DFT results

| Compound | Space group | System | Functional | Remark | Result |
|---|---|---|---|---|---|
| quartz (O2Si) | P3221, no. 154 | C_O-Al_Si, charge +1 | DFT-r2SCAN | such values missed their lab check | initial-state shift in O 1s core-electron binding energy (ΔCEBE) from its perfect-crystal value, for a single atom 1.6 Å from the defect center 3.38 eV; initial-state shift in O 1s core-electron binding energy (ΔCEBE) from its perfect-crystal value, for a single atom 1.9 Å from the defect center -0.02 eV; initial-state shift in O 1s core-electron binding energy (ΔCEBE) from its perfect-crystal value, for a single atom 2.1 Å from the defect center -0.17 eV; initial-state shift in Si 2p core-electron binding energy (ΔCEBE) from its perfect-crystal value, for a single atom 2.7 Å from the defect center 0.92 eV; initial-state shift in O 1s core-electron binding energy (ΔCEBE) from its perfect-crystal value, for a single atom 2.9 Å from the defect center 2.56 eV; initial-state shift in O 1s core-electron binding energy (ΔCEBE) from its perfect-crystal value, for a single atom 3.2 Å from the defect center 1.18 eV |
| m-HfO2 | - | Nb_Hf center, charge +1 | DFT-r2SCAN | such values missed their lab check | initial-state shift in O 1s core-electron binding energy (ΔCEBE) from its perfect-crystal value, for a single atom 1.9 Å from the defect center 0.94 eV; initial-state shift in O 1s core-electron binding energy (ΔCEBE) from its perfect-crystal value, for a single atom 2.0 Å from the defect center 0.73 eV; mean initial-state O 1s binding energy shift of 3 atoms at 2.1 Å from the defect centre, relative to the pristine crystal 0.54 eV; initial-state O 1s core-level binding-energy shift relative to the perfect crystal (single atom 2.2 Å from the defect center, lower value of the 2 inequivalent sites at that distance) 0.24 eV; initial-state O 1s core-level binding energy shift relative to the pristine crystal for an atom 2.2 Å from the defect center (higher value of 2 inequivalent site types at that distance) 0.45 eV; initial-state shift in O 1s core-electron binding energy (ΔCEBE) from its perfect-crystal value, for a single atom 3.6 Å from the defect center 0.16 eV |
| ordered Hf0.5Zr0.5O2 | Pc, no. 7 | S_O center, polar orthorhombic phase, Hf and Zr in alternate (001) planes, charge 0, on the O site with 2 Hf at 2.04 to 2.14 Å and 1 Zr at 2.17 Å | DFT-r2SCAN | such values missed their lab check | initial-state shift in O 1s core-electron binding energy (ΔCEBE) from its perfect-crystal value, for a single atom 2.6 Å from the defect center -0.04 eV; initial-state shift in O 1s core-electron binding energy (ΔCEBE) from its perfect-crystal value, for a single atom 2.7 Å from the defect center -0.04 eV; mean initial-state O 1s binding energy shift of 3 atoms at 2.8 Å from the defect centre, relative to the pristine crystal -0.06 eV; initial-state O 1s core-level binding-energy shift relative to the perfect crystal (single atom 3.0 Å from the defect center, lower value of the 2 inequivalent sites at that distance) -0.14 eV; initial-state O 1s core-level binding energy shift relative to the pristine crystal for an atom 3.0 Å from the defect center (higher value of 2 inequivalent site types at that distance) 0.09 eV; initial-state O 1s core-level binding-energy shift relative to the perfect crystal (single atom 3.1 Å from the defect center, lower value of the 2 inequivalent sites at that distance) 0.03 eV |
| InGaZnO4 | P2/m | Mg on Zn's site next to Zn on Ga's site, Ga and Zn ordered in rows, charge -1 | DFT-r2SCAN | such values missed their lab check | initial-state shift in O 1s core-electron binding energy (ΔCEBE) from its perfect-crystal value, for a single atom 1.3 Å from the defect center -0.75 eV; initial-state shift in O 1s core-electron binding energy (ΔCEBE) from its perfect-crystal value, for a single atom 1.5 Å from the defect center -1.13 eV; mean initial-state O 1s binding energy shift of 2 atoms at 2.7 Å from the defect centre, relative to the pristine crystal -0.70 eV; initial-state O 1s core-level binding-energy shift relative to the perfect crystal (single atom 2.8 Å from the defect center, lower value of the 2 inequivalent sites at that distance) -0.72 eV; initial-state O 1s core-level binding energy shift relative to the pristine crystal for an atom 2.8 Å from the defect center (higher value of 2 inequivalent site types at that distance) -0.60 eV; mean initial-state O 1s binding energy shift of 2 atoms at 3.4 Å from the defect centre, relative to the pristine crystal -0.56 eV |
| corundum (Al2O3) | - | Ga_Al-C_O, charge -2 | DFT-r2SCAN | such values missed their lab check | initial-state shift in O 1s core-electron binding energy (ΔCEBE) from its perfect-crystal value, for a single atom 3.2 Å from the defect center -0.75 eV; initial-state shift in O 1s core-electron binding energy (ΔCEBE) from its perfect-crystal value, for a single atom 3.6 Å from the defect center -0.47 eV; initial-state shift in O 1s core-electron binding energy (ΔCEBE) from its perfect-crystal value, for a single atom 3.7 Å from the defect center -1.89 eV; initial-state shift in O 1s core-electron binding energy (ΔCEBE) from its perfect-crystal value, for a single atom 3.9 Å from the defect center -1.86 eV |
| m-O2Zr | - | C_O center, charge -2, on the O site with 4 Zr at 2.15 to 2.27 Å | DFT-r2SCAN | such values missed their lab check | initial-state shift in O 1s core-electron binding energy (ΔCEBE) from its perfect-crystal value, for a single atom 2.6 Å from the defect center -0.56 eV; initial-state O 1s core-level binding-energy shift relative to the perfect crystal (single atom 2.7 Å from the defect center, lower value of the 2 inequivalent sites at that distance) -0.47 eV; initial-state O 1s core-level binding energy shift relative to the pristine crystal for an atom 2.7 Å from the defect center (higher value of 2 inequivalent site types at that distance) -0.41 eV; mean initial-state O 1s binding energy shift of 2 atoms at 2.8 Å from the defect centre, relative to the pristine crystal -0.41 eV; mean initial-state O 1s binding energy shift of 2 atoms at 3.0 Å from the defect centre, relative to the pristine crystal -0.36 eV; initial-state shift in O 1s core-electron binding energy (ΔCEBE) from its perfect-crystal value, for a single atom 3.1 Å from the defect center -0.40 eV |
| bixbyite In2O3 | - | Te_O center, charge 0 | DFT-r2SCAN | such values missed their lab check | initial-state shift in O 1s core-electron binding energy (ΔCEBE) from its perfect-crystal value, for a single atom 3.4 Å from the defect center 0.08 eV; initial-state shift in O 1s core-electron binding energy (ΔCEBE) from its perfect-crystal value, for a single atom 3.5 Å from the defect center -0.04 eV; initial-state shift in O 1s core-electron binding energy (ΔCEBE) from its perfect-crystal value, for a single atom 3.6 Å from the defect center 0.08 eV; initial-state shift in O 1s core-electron binding energy (ΔCEBE) from its perfect-crystal value, for a single atom 4.3 Å from the defect center 0.33 eV; initial-state shift in O 1s core-electron binding energy (ΔCEBE) from its perfect-crystal value, for a single atom 4.4 Å from the defect center 0.35 eV; initial-state shift in O 1s core-electron binding energy (ΔCEBE) from its perfect-crystal value, for a single atom 4.6 Å from the defect center 0.31 eV |